First-principles data

Crystal & Symmetry & System & Theory & Remark & Result \\
\hline
B diffusion along the coincidence interface of Ru(0001) with Si-terminated 3C-SiC(111) & - & 4:3 surface unit cells, twist angle 30°, in-plane strain in SiC of 1.4% and 1.4% & RPBE & the same calculation in r2SCAN missed its lab check; an idealized interface & ΔE_sub of B relative to the most stable B state there 1.44 eV; relative stability of the B interstitial (energy above the lowest-energy B state there) 0.00 eV \\
H/InN(0001), with the reaction site excluded from the H coverage & - & reaction GaCH3(g) + NH2* → NH(GaH(CH3))* (insertion in a surface bond) at a surface In atom, 0.75 ML H coverage, H on an adjacent In, 1.30 nm² surface cell & r2SCAN+rVV10 & not checked against measurements; the surface rearranged as it relaxed & reaction energy ΔE, separated reactants → product -1.82 eV \\
2×1 reconstruction of the clean Ge(001) surface & - & neutral N atom on Ge's site, cell cross-section 1.28 nm² parallel to the surface & r2SCAN+rVV10 & - & bond-averaged d(N–host) for N in the surface atomic layer 1.92 Å; avg. N-host bond length (N in atomic layer 2) 2.08 Å; average N bond length to host neighbours, layer 3 (under a dimer row) 2.06 Å; mean host–N bond length for substitutional N in the fourth atomic layer between the dimer rows 2.13 Å; mean N–host bond length in the fourth atomic layer (under a dimer row) 2.08 Å; mean N-host bond distance (N in the 6th atomic layer) 2.12 Å \\
hexagonal La₂O₃ & P3̄m1 & N–Sr complex (N(O)–Sr(La)), charge +3, spin 1/2, on the O site with 4 La at a mean 2.39 Å, about C1 symmetry, nucleus: O with 6 La at 2.60 to 2.80 Å, 3.23 Å from the atom with the most spin & r2SCAN on HSE06 geometries & in a test radical the isotropic part was over 25% off the all-electron value & isotropic hyperfine interaction with the oxygen-17 nucleus -2.27 MHz; uniaxial hyperfine constant b of the oxygen-17 nucleus (A∥ = a + 2b) -1.85 MHz \\
alpha-quartz SiO2 & P3221 & F on O's site next to Hf on Si's site, charge 0, spin 1/2, about C1 symmetry, nucleus: F with 1 Hf at 1.99 Å and 1 Si at 2.18 Å, part of the defect, 2.18 Å from the atom with the most spin & PBEsol on HSE06 geometries & this charge is never the stable one & atomic spin population (Voronoi partitioning) 0.133 electrons \\
initially bare Si(100), with buckled dimers (p(2×2)), after adding 13.5 F per nm² & - & one impact of a neutral 25 eV Ne atom, incident along the normal, on a line that passes 0.72 Å from F 1.0 Å above the top and 1.81 Å from Si 0.2 Å below the top, slab at 0 K, depths below the host's highest atom, negative above it & r2SCAN molecular dynamics & one trajectory, not a mean & projectile depth at 27.4 fs -1.03 Å; projectile depth at 34.4 fs -0.76 Å; projectile depth at 51.6 fs -0.51 Å; projectile depth at 80.6 fs -0.55 Å; projectile depth at 121.5 fs -2.07 Å; projectile depth at 148.1 fs -3.22 Å \\
diffusion of the pair of substitutional Mn and a vacancy on Si sites in bulk C54 TiSi2 & - & - & RPBE & not checked against measurements & barrier to migration 0.74 eV \\
*CHCCHO → *CHCCH + *O over Rh(100) & - & - & harmonic transition-state theory on r2SCAN+rVV10//rev-vdW-DF2 & the same calculation in rev-vdW-DF2 missed its lab check on barriers & 200 °C forward rate constant, log10(k/s⁻¹) 0.3; 300 °C forward rate constant, log10(k/s⁻¹) 2.6; 400 °C forward rate constant, log10(k/s⁻¹) 4.2; log10 of the reverse reaction rate per site in s⁻¹ at unit coverages and 300 °C 2.4; log10 of the reaction probability per gas-surface collision at 300 °C 0.0 \\
selenium-doped SiGe (F-43m) with a dopant concentration of 3.7×10²⁰ atoms/cm³ (1.56% of the silicon replaced) & - & periodically doped ordered alloy, neutral dopants in the -43m-symmetric configuration, cell held at the pristine r2SCAN size and shape & r2SCAN & not checked against measurements & mean nearest-neighbour distance of selenium 2.603 Å; displacement Δr of Se relative to the host lattice site 0.00 Å; average nearest-neighbor distance of the replaced atom in the undoped crystal 2.402 Å; ⟨Δa/a⟩ expected on full cell relaxation 0.099 %; solute lattice expansion coefficient (linear strain per solute number density) 2.69 Å^3; theoretical E_g(strained) − E_g(unstrained) for the dopant-induced lattice strain alone 0.005 eV \\
the aqueous oxidation of the Si-Si bond of SiH(OSiH3)(SiH3)-SiH3 (a cluster model of silicon's native oxide) by H2O2 with F⁻ & - & 3 further explicit waters, etchant at 1 mol/L, its parts already together, multistep oxidation & LC-ωPBE-D3(BJ)/SMD//B3LYP-D4 & this method missed its lab check; the change with temperature is unreliable & decadic logarithm of the Eyring–Polanyi rate per bond in s⁻¹ at 80 °C with the pre-formed etchant complex at 1 mol dm⁻³ -3.4 \\
isolated Ca atom dissolved interstitially in an amorphous Si-rich SiN:H dielectric (H atomic fraction 13%) & - & charge state +2, E_F at midgap, averaged over the lowest-energy site of each cell & HSE06 on r2SCAN geometries & not checked against measurements; the glass is a bond-switching model & insertion energy relative to an isolated Ca atom -2.51 eV \\
fluorine-terminated m-HfO₂(1̄11) with a F surface density of 18.3 nm⁻² & - & reaction Hf(CH3COO)3* + F* → Hf vacancy + HfF(CH3COO)3(g) at a top Hf atom (originally bonded to 6 F; already out on the surface, 6.3 Å from its lattice site), after surface restructuring, in a cell of 1.31 nm² & rev-vdW-DF2//r2SCAN+rVV10 & not checked against measurements; includes a rearrangement of the surface; the last uptake includes an O atom's return to its site; the surface has many rebuilt forms, and lower ones may exist; the surface is metastable, as it has a lower form & etch product desorption energy 3.20 eV \\
W & Im3̄m & ordered alloy with Be substituting for 1 of 16 W atoms, W₁₅Be (Pm-3m), neutral cell, [100] uniaxial tension with lateral and shear stresses relaxed & r2SCAN & - & elastic strain energy per atom under a tensile strain of 1% 1.9 meV per atom; elastic strain energy per atom under a tensile strain of 2.5% 11.3 meV per atom; elastic strain energy per atom under a tensile strain of 5% 42.2 meV per atom; elastic strain energy per atom under a tensile strain of 7.5% 88.1 meV per atom; elastic strain energy per atom under a tensile strain of 10% 143.1 meV per atom; elastic strain energy per atom under a tensile strain of 12.5% 202.3 meV per atom \\
wurtzite AlN & P6₃mc & Hf–H complex (Hf(Al)–Hᵢ), charge -1, spin 1/2, about C1 symmetry, nucleus: Al with 4 N at 1.87 to 1.90 Å, 5.25 Å from the atom with the most spin & PBEsol on HSE06 geometries & rough, as it's sensitive to the k-mesh; the isotropic part lacks core polarization & ²⁷Al Fermi contact coupling A_iso 40.8 MHz; axial part b of the aluminum-27 hyperfine interaction (A∥ = A_iso + 2b) 0.98 MHz \\
gaseous Ru(CO)4(SMe2) & - & name: tetracarbonyl(dimethyl sulfide)ruthenium & binary-encounter-Bethe (BEB) theory on G0W0 levels//ωB97X-D3(BJ) & not checked against measurements & peak total electron-impact ionisation cross-section 28.3 Å²; energy of the electron-impact ionisation cross-section maximum 81 eV \\
HfO2 & Pca21 & Ta on Hf's site next to interstitial H, charge 0, C1 symmetry, local vibrational mode: the 2nd highest of 3 & RPBE at r2SCAN's lattice & - & harmonic vibrational wavenumber 1269 cm-1 \\